the reaction SiHI3* → SiI3* + H* on Si-terminated C49-TiSi2(021) (axes a < c < b) was studied in harmonic transition-state theory on r2SCAN+rVV10//rev-vdW-DF2 (remark: the same calculation in rev-vdW-DF2 missed its lab check on barriers; the surface itself rearranges; an adsorbate has partly split), where its log10 of the reverse rate constant in s⁻¹ at 300 °C, per site at unit coverages equals 0.1. an extra S atom in amorphous TaN (mean over cells, without zero-point energy) was studied in PBEsol on rescaled r2SCAN geometries (remark: not checked against measurements; the glass itself settled at a site, which makes this unsure; the glass itself settled at a saddle, which makes this unsure; a most stable site has a host atom moved to another place, and a lower one may have been missed; one hop may have a higher saddle; leaves out a cell with no converged saddle; for H in metallic glasses such barriers are mostly above the measured ones; a learned potential made the glass), where its diffusion barrier equals 4.48 eV. An O atom (neighbours Ga at 1.82 Å (which has 4 O), Ga at 1.84 Å (4 O), Zn at 2.09 Å (5 O)) in amorphous In-Ga-Zn oxide (In:Ga:Zn = 2:3:1) (defect-free, quenched sample 5) was studied in r2SCAN (remark: not checked against measurements; a learned potential made the glass), where its initial-state ΔBE(O 1s) vs. the O mean in the defect-free film equals 0.01 eV. Within rev-vdW-DF2, the reaction OH* → H* + O* on Ni/Si-terminated NiSi(111) precovered with 13.0 O per nm² (1.16 nm² cell) (remark: the layer has a lower arrangement that the search missed; the surface itself rearranges; the layer rearranges into a lower form than its reference; may include a further rebuilding of the surface) is found to have an O-H bond length in the transition state (breaking bond) of 1.29 Å, an imaginary frequency of the transition state (magnitude, rigid slab) of 1018 1/cm and a net QTAIM charge on the adsorbate in the transition state of -1.24 e. Pd diffusion via vacancies in hexagonal TaN (space group P6̄2m) (substituting for Ta, as a complex with a vacant Ta site) was studied in r2SCAN, where its QTAIM charge of Pd in the ground-state configuration equals 0.16 e, its magnetic moment of Pd in the lowest-energy state equals 0 μ_B, its relaxation volume in the lowest-energy state equals -4.7 Å³ and its shortest Pd–N interatomic distance in the most stable configuration equals 2.22 Å. A Si atom (in SiH; bonded to H, and to 3 W of the surface) of the adsorbed product of the step SiH3(NiPr2) → SiH3* + NiPr2* on clean W(110) (adsorbate coverage of 0.88 per nm²) was studied in RPBE ΔSCF on r2SCAN+rVV10 geometries (remark: its lab check passed, but had no case like this; the product may have lower forms), where its Si 2p3/2 BE (vs. EF, one-point calibration to experiment) equals 99.77 eV. The etch reaction CuCl2(s) + Hdmae(g) → CuCl(dmae)(g) + HCl(g) (dmae = 2-dimethylaminoethoxide) of bulk solid CuCl₂ (space group C2/m) was studied in r2SCAN+rVV10, where its overall energy of reaction per atom etched equals 1.68 eV. Within r2SCAN-D4//ωB97X-D3(BJ), gas-phase silyl group transfer between WO₂Cl₂ and Si₂Cl₆ producing WO₂(SiCl₃)Cl and SiCl₄ (remark: not checked against measurements) is found to have a 298 K activation enthalpy for the singlet channel measured from the separated-reactant asymptote of 229.2 kJ/mol. Within TASK on r2SCAN geometries, GaAlAs₂ in the P-4m2 structure with 1.56% substitution of As by Se (3.4×10²⁰ cm⁻³) (ordered alloy phase, periodic dopants in the neutral charge state, undoped r2SCAN lattice vectors, spin-orbit effects omitted) (remark: not checked against measurements) is found to have a Γ-valley energy relative to the conduction band minimum in the undoped host of 0.161 eV, a dopant-induced change in the offset of the zone-center conduction valley from the band edge of -0.009 eV, a conduction valley energy at k = 0.94·M (from Γ) relative to the CBM in the undoped host of 0.354 eV and a change in the conduction valley energy at 0.94 of the Γ→M path relative to the band edge due to doping of 0.011 eV. Within HSE06 on r2SCAN geometries, a Zn atom (bonded to 4 O; 3.60 Å from the defect) at an O vacancy (charge 0; the missing O was bonded to 2 Ga and 2 Zn; nearest metals Zn at 1.5 Å, Ga at 1.5 Å, Zn at 2.3 Å, Ga at 2.3 Å and Ga at 3.5 Å) in non-crystalline In–Ga–Zn oxide with [In]:[Ga]:[Zn] = 1:3:2 (remark: such values missed their lab check; a learned potential made the glass; the sign means little, as η is near 1) is found to have a C_Q (e²qQ/h) of ⁶⁷Zn of -18.7 MHz. Within PBEsol, Ti₄₈Si₁₂N₄₀ in the amorphous state (melted and then quenched) (remark: a learned potential made the glass) is found to have a typical Si–Si NN distance of 2.39 Å, a typical nearest-neighbour distance from Si to N of 2.83 Å, a typical nearest-neighbour distance from Si to Ti of 2.55 Å, a typical N–N NN distance of 2.67 Å, a typical nearest-neighbour distance from N to Ti of 1.97 Å and a typical Ti–Ti NN distance of 2.76 Å. Interstitial Pt in 4H-SiC (space group P63mc) (4H polytype, neutral, 1e20 defects/cm³, averaged over directions) was studied in HSE06 (partly with r2SCAN force constants) + T-matrix and Boltzmann transport (remark: the same calculation in r2SCAN missed its lab check; from a small supercell, whose images affect the defect strongly), where its κL reduction at 300 K equals 79 % and its 300 K thermal resistivity rise due to defects equals 8.0 m K/kW. Within r2SCAN, a N–H defect pair (N_O–Hᵢ) in C-type Sc₂O₃ (charge state 0) (remark: such values missed their lab check, which had only other elements) is found to have an initial-state Sc 2p core-level binding energy shift relative to the pristine crystal for an atom 4.5 Å from the defect center of -0.05 eV and an initial-state Sc 2p core-level binding energy shift relative to the pristine crystal for an atom 5.0 Å from the defect center of -0.05 eV. Within LC-ωPBE-D3(BJ)/SMD//B3LYP-D4, the aqueous cleavage of the Si-H bond of Si(OSiH3)(SiH3)2-H (a cluster model of silicon's native oxide) by F⁻ with NH4⁺ (associative reaction path, 1 M etchant as a preformed complex, 3 added explicit waters) (remark: this method missed its lab check) is found to have a free energy of activation ΔG_act (25 °C, max. rise from reactants or any prior minimum) of 79.5 kJ/mol and a lg(k/s⁻¹) per bond from Eyring theory at 25 °C and c(preassociated etchant) = 1 mol/L of -1.1. One impact of a neutral 25 eV H atom on Si(100)-(2×1), with one H on each dimer atom (incident along the normal, on a line that passes 1.92 Å from Si 1.2 Å below the top and 0.14 Å from Si 2.5 Å below the top, slab at 0 K) was studied in r2SCAN molecular dynamics (remark: the pseudopotentials make the closest collision's repulsion too low; one trajectory, not a mean), where its kinetic energy of the remaining atoms at the end of the simulation (109 fs) equals 2.59 eV, its change in potential energy ΔU at the end of the trajectory, t = 109 fs equals 2.09 eV and its energy lost to the surrounding solid (modeled as damping) by the end of the simulation at 109 fs equals 0.05 eV. Within B3LYP-D4/C-PCM, the first intermediate in the aqueous cleavage of the Si-Ge bond of Si(OH)-Ge at a corner of a ten-atom cage cut from silicon and capped with H, as on a (111) face, with Si elsewhere (a cluster model of SiGe) by HF2⁻ (3 further explicit waters, etchant at 1 mol/L, associative path; at this point: adduct) is found to have a length of the Si–Ge bond to the leaving group of 2.596 Å, a d(Si–F) of the new bond of 1.798 Å and an angle of the new bond relative to the bond to the leaving group of 176 °. the reaction SiClF* → SiF* + Cl* on Co/Si-terminated CoSi2(110) was studied in RPBE//rev-vdW-DF2 (remark: not checked against measurements), where its reaction energy with each species adsorbed separately equals -0.34 eV. polar orthorhombic (Pca21) ZrO2 with Ga on 6.25% of the cation sites and compensating vacancies on 1.56% of the O sites ((111) film at 0% biaxial strain, one quasi-random Zr30Ga2O63 cell, uniform polarization reversal with the polar and spacer layers swapping roles) was studied in LDA (remark: the same calculation in r2SCAN+rVV10 missed its lab check; real films switch at far lower fields), where its intrinsic coercive field from max. dE/dP along the path, forward switching equals 7.7 MV/cm and its Ec,int from the path's maximum slope, backward direction equals 4.7 MV/cm. the step HF* + O* → OH* + F* on the (111) facet of Pt was studied in r2SCAN+rVV10//rev-vdW-DF2 (remark: not checked against measurements), where its reaction energy with each species adsorbed separately equals 0.45 eV. Within HSE06, Al on In's site next to Mg on In's site in bixbyite In2O3 (space group Ia-3) (charge 0, spin 1/2, on the In site with 6 O at a mean 2.18 Å and the In site with 6 O at a mean 2.19 Å, about C1 symmetry, nucleus: O with 1 Al at 1.93 Å, 2 In at 2.25 to 2.26 Å and 1 Mg at 2.28 Å, 2.54 Å from the atom with the most spin) (remark: a lower, rearranged state exists) is found to have a p-orbital spin population in the atom's PAW sphere of 0.126 electrons. Within harmonic transition-state theory on optB88-vdW//rev-vdW-DF2, the reaction Pt(CH2CHCH2)2* → Pt(CH2CHCH2)* + CH2CHCH2* on Si-terminated PtSi(011) (axes b < a < c) precovered with 3.8 N(CH3)2 per nm² (1.58 nm² of surface per periodic cell) (remark: the same calculation in rev-vdW-DF2 missed its lab check on clean surfaces' barriers; may be too fast, as any rise to the separated fragments isn't counted) is found to have a log10(k1/s⁻¹), forward step, T = 200 °C of 9.8, a log10(k1/s⁻¹), forward step, T = 300 °C of 10.3, a log10(k1/s⁻¹), forward step, T = 400 °C of 10.7 and a log10 of the reactive sticking coefficient at 300 °C, neglecting site blocking by the layer of 0.0. Within harmonic transition-state theory on r2SCAN+rVV10//rev-vdW-DF2, the reaction ZrCp2Cl2* → ZrCp2Cl* + Cl* on Si-terminated ZrSi2(021) (axes c < a < b) (remark: the same calculation in rev-vdW-DF2 missed its lab check on barriers; DFT didn't follow the whole path) is found to have a log10(k1/s⁻¹), forward step, T = 200 °C of 9.1, a log10(k1/s⁻¹), forward step, T = 300 °C of 9.7, a log10(k1/s⁻¹), forward step, T = 400 °C of 10.2, a log10 of the reverse rate constant in s⁻¹ at 300 °C, per site at unit coverages of 5.9 and a log₁₀ of the surface reaction probability per collision from the gas phase at 300 °C of -0.1. aluminum-doped tetragonal ZrO₂ (P42/nmc) with a dopant cation fraction of 6.25%, compensating oxygen vacancies at a site fraction of 1.56% and the dopants filling neighboring cation planes one by one along the polar phase's c direction (fully relaxed Zr₃₀Al₂O₆₃ supercell) was studied in HSE06 on r2SCAN+rVV10 geometries (remark: not checked against measurements), where its calculated electronic band gap (counting any defect levels) equals 5.45 eV. Within transition-state theory on PBEsol with r2SCAN+rVV10's prefactor, a lone Sb adatom at a square-microfaceted A step on Ir(111) (remark: the same calculation in r2SCAN+rVV10 missed its lab check on barriers) is found to have a rate constant k(25 °C) per path for hops along the step's lower edge of 1.5 s⁻¹, a rate constant k(100 °C) per path for hops along the step's lower edge of 450 s⁻¹, a rate constant k(250 °C) per path for hops along the step's lower edge of 300000 s⁻¹ and a rate constant k(400 °C) per path for hops along the step's lower edge of 1.1e+07 s⁻¹. a free-standing (111) film of 6 cation layers cut from polar orthorhombic (Pca21) Hf0.5Zr0.5O2 (polar axis c, Hf and Zr in alternate planes, with 1 × (OH⁻ added on the positive face and H⁺ added on the negative face), doped with 1 Si for Hf per 45 Å² cell, dopants in the middle layers) was studied in r2SCAN+rVV10 (remark: not checked against measurements; sensitive to the arrangement of H; the k-mesh can miss a band edge), where its surface ionization energy at the positive end of the polarization equals 6.60 eV, its ionization potential (IP) of the negative polar face equals 5.63 eV, its electron affinity (EA) on the face with positive polarisation charge equals 2.78 eV, its Eea (negatively polarised face) equals 1.82 eV and its calculated electronic band gap (counting any surface states) equals 3.81 eV. An Al substitutional on Y in bixbyite Y₂O₃ (Y site with 6 O ligands, mean bond length 2.28 Å, net spin moment 2 μB when the charge is +2 and 1 μB when it is +1) was studied in r2SCAN (remark: one charge would lose its carrier to a band), where its generalised configuration coordinate offset ΔQ between the +2 and +1 charge states equals 2.20 amu^½ Å and its largest shift in atomic position between the relaxed +2 and +1 charge states equals 0.12 Å. An O atom (bonded to 3 Ga; 3.69 Å from the defect) at an O vacancy holding one H (charge -1; as H on metal; the missing O was bonded to 1 In and 2 Ga; nearest metals Ga at 1.3 Å, Ga at 2.0 Å, In at 2.2 Å, Ga at 3.5 Å and Ga at 3.6 Å) in amorphous InGaO_x (In/Ga = 1/5) was studied in r2SCAN (remark: not checked against measurements; a learned potential made the glass; metals trap two of the electrons, and in HSE06 such forms are almost never as stable as charge +1; without the cell's charged background, about 0.2 eV higher per unit of positive charge; with the core hole its sign may differ), where its initial-state ΔBE(O 1s) vs. the O mean in the defect-free film equals 0.12 eV and its initial-state O 1s core-level shift (CLS) from the same atom's binding energy in the pristine structure equals -0.03 eV. Be interstitial in a-W₄N (relaxation started from the biggest holes in the network, averaged over sites) was studied in PBEsol on r2SCAN geometries (remark: the same calculation in r2SCAN missed its lab check; a learned potential made the glass; the glass settled further at some sites; single hops understate the barrier to diffusion), where its lowest barrier for a single hop equals 1.15 eV and its dissolution energy at the saddle point of the lowest-barrier hop, relative to bulk Be equals 0.75 eV. Within r2SCAN+rVV10, the reaction O-H* + AlMe3 → O-AlMe2* + CH4 (first ligand exchange) on amorphous Al₂O₃ with 7.2×10¹⁴ OH/cm² (cell cross-section 1.11 nm² parallel to the surface) (remark: not checked against measurements; one patch of a glass that a learned potential made) is found to have a reactant adsorption energy (negative if bound) of -1.87 eV, an overall reaction energy, from separated reactants to separated products of -3.37 eV, an energy of the adsorbed products relative to the separated reactants, before desorption of -3.58 eV and a product desorption energy of 0.20 eV. Within LDA on r2SCAN+rVV10 geometries, a shorted capacitor of wurtzite Al0.67Sc0.33N (0001) between Ti-ended TiN(111) electrodes (8 cation planes thick, ordered alloy with zigzag chains of the rarer cation, rock-salt TiN strained to fit the film, abrupt single-domain model, with Hf in place of all the outermost cations at its top interface, polarized toward the top interface) (remark: the same calculation in HSE06 missed its lab check; the electrode is strained by up to 5.6%) is found to have an electron barrier Φe at the interface with negative bound polarization charge of 0.33 eV, an n-type Schottky barrier with polarisation pointing towards the interface of 0.65 eV, a hole barrier height for polarization directed away from the interface of 2.38 eV and a Φp (P pointing toward the interface) of 2.06 eV. Within HSE06 ΔSCF on r2SCAN+rVV10 geometries, a Si atom (in C8H19N2Si; bonded to H and 2 N, and to N of the surface) of reacted SiH2(NHtBu)2 (split into C8H19N2Si (on N and Si), H (on Si) and 2 × H (on N)) on clean (0001) surface of β-Si₃N₄ (adsorbate coverage of 0.67 per nm²) (remark: its lab check passed, but had no case like this; the surface is metastable, as it has a lower form; other products may be lower) is found to have an EB(Si 2p3/2) (adsorbate-free surface E_vac = 0, calibrated to one experimental line) of 107.19 eV and a ΔBE(Si 2p3/2) vs. the substrate peak of 0.38 eV. a lone Ni adatom on bare anatase TiO₂(101) was studied in r2SCAN+rVV10 (remark: this method missed its lab check on barriers; the adatom is metastable, as it's lower once it enters or rearranges the surface; it may sink or react before it hops; it lies within the top layers, so is no ordinary adatom), where its adatom migration barrier for hopping in the most favourable direction equals 1.255 eV and its activation energy for adatom hopping in the second easiest direction equals 1.852 eV.